Q: What does PBEsol on HSE06 geometries give for the Ti_Si-Si_C associate in 4H-carborundum [P6_3mc] (4H polytype, charge +1, spin 1/2, on the quasi-cubic site of C and the quasi-cubic site of Si, about C3v symmetry)?
A: The integrated spin density summed over all C sites is 0.39 electrons, the integrated spin density summed over all Si sites is 0.45 electrons and the integrated spin density summed over all Ti sites is 0.16 electrons.

Task: estimate the PBEsol on HSE06 geometries result for the Ta_Hf-C_O associate in ferroelectric orthorhombic hafnium dioxide (charge 0, spin 1/2, on the O site with 3 Hf at a mean 2.10 Å, about C1 symmetry) (remark: this charge is never the stable one; the electron may be partly the host's own).
Answer: integrated spin density summed over all C sites 0.61 electrons, integrated spin density summed over all Hf sites 0.03 electrons, integrated spin density summed over all O sites 0.27 electrons and integrated spin density summed over all Ta sites 0.08 electrons